First-principles data

Within LDA, AlGaInP3 (space group Cc, no. 9) is found to have a cell volume per atom of 21 Å^3/atom.

Within GW (G₀W₀@PBEsol), B2 FeCo is found to have an electronic density of states near the Fermi level (within about 0.2 eV) of 0.438 states/eV per atom and an electron spin polarization in an energy window around E_F of -29.85 %.

AgYNa2IBr5 (space group P1, no. 1) was studied in PBEsol (remark: doubtful), where its hole effective mass (harmonic mean over directions) equals 0.984 m_e.

ordered Zn1.5Cd0.5OS (space group C2, no. 5) was studied in r2SCAN, where its cell volume per atom equals 16 Å^3/atom.